{"formula": "Al₇InN₈", "sg": "Cm, No. 8", "case": "Bi substituting for Al, an ordered alloy, on the 2a site with 4 N neighbours at a mean 1.91 Å", "xc": "HSE06 hybrid DFT", "distance from the Bi atom to its nearest neighbour, N (charge +2) [Å]": 2.07, "displacement of the Bi atom from the lattice site (charge +2) [Å]": 0.01, "distance from the Bi atom to its nearest neighbour, N (charge +1) [Å]": 2.16, "displacement of the Bi atom from the lattice site (charge +1) [Å]": 0.04, "distance from the Bi atom to its nearest neighbour, N (charge 0) [Å]": 2.21, "displacement of the Bi atom from the lattice site (charge 0) [Å]": 0.11}